DFT results

crystal	case	method	remark	result
amorphous In-Ga-Zn-O (In:Ga:Zn = 2:1:3)	O atom (of a hydroxyl; neighbours Ga at 2.02 Å (which has 6 O), Zn at 2.08 Å (4 O); H at 0.987 Å; 0.99 Å from the defect) at interstitial H (charge +1; as a hydroxyl; nearest metals Zn at 2.3 Å, Ga at 2.5 Å, Ga at 2.6 Å, In at 2.6 Å and In at 2.9 Å), 1 eV broadening, energies calibrated against the measured ZnO peak	LAK with a full core hole on r2SCAN geometries	such values missed their lab check; a learned potential made the glass	photon energy at which the O K-edge absorption cross section first reaches 0.25 Mb 533.58 eV; centre of gravity of the oxygen K-edge X-ray absorption spectrum over 528–548 eV 539.23 eV; position of the 1st of 2 absorption peaks at the O K edge 537.1 eV; position of the 2nd of 2 oxygen K-edge absorption peaks 540.8 eV
low-density amorphous structure of InGaZnO4 at 5.53 grams per cubic centimetre	O atom (neighbours Ga at 1.91 Å (which has 4 O), Zn at 1.98 Å (4 O), Zn at 2.12 Å (4 O), Zn at 2.13 Å (5 O); 2.46 Å from the defect) at an O vacancy (charge +2; the missing O was bonded to 1 In, 1 Ga and 2 Zn; nearest metals Zn at 1.5 Å, Ga at 2.3 Å, In at 2.4 Å, Ga at 3.2 Å and Zn at 3.3 Å), 1 eV broadening, energies calibrated against the measured ZnO peak	LAK with a full core hole on r2SCAN geometries	such values missed their lab check; a learned potential made the glass	photon energy at which the O K-edge absorption cross section first reaches 0.25 Mb 531.90 eV; centre of gravity of the oxygen K-edge X-ray absorption spectrum over 528–548 eV 538.24 eV; position of the 1st of 3 absorption peaks at the O K edge 533.9 eV; position of the 2nd of 3 oxygen K-edge absorption peaks 536.0 eV; energy position of peak 3 of 3 in the O K-edge absorption spectrum 541.3 eV
amorphous In-Ga-Zn oxide (In:Ga:Zn = 1:3:6)	O atom (neighbours Zn at 1.85 Å (which has 3 O), Ga at 1.96 Å (5 O), Zn at 1.98 Å (4 O), Zn at 2.10 Å (4 O); 3.27 Å from the defect) at an O vacancy (charge 0; the missing O was bonded to 4 Zn; nearest metals Zn at 1.6 Å, Zn at 1.8 Å, Zn at 1.9 Å, Zn at 2.6 Å and Ga at 3.5 Å), 1 eV broadening, energy scale calibrated to ZnO's measured peak	r2SCAN with half a core hole	such values missed their lab check; a learned potential made the glass	photon energy at which the O K-edge absorption cross section first reaches 0.25 Mb 531.87 eV; centre of gravity of the oxygen K-edge X-ray absorption spectrum over 528–548 eV 539.53 eV; position of the 1st of 3 absorption peaks at the O K edge 535.2 eV; position of the 2nd of 3 oxygen K-edge absorption peaks 540.4 eV; energy position of peak 3 of 3 in the O K-edge absorption spectrum 544.7 eV
a-InZnO (In:Zn = 1:3)	O atom (neighbours Zn at 1.90 Å (which has 4 O), Zn at 1.98 Å (4 O), Zn at 2.04 Å (4 O), Zn at 2.05 Å (5 O)), defect-free, melt-quenched sample 5, broadened by 1 eV, energy scale aligned to the experimental peak of ZnO	r2SCAN with half a core hole	such values missed their lab check; a learned potential made the glass	photon energy at which the O K-edge absorption cross section first reaches 0.25 Mb 531.82 eV; centre of gravity of the oxygen K-edge X-ray absorption spectrum over 528–548 eV 538.91 eV; position of the 1st of 3 absorption peaks at the O K edge 536.5 eV; position of the 2nd of 3 oxygen K-edge absorption peaks 539.9 eV; energy position of peak 3 of 3 in the O K-edge absorption spectrum 546.6 eV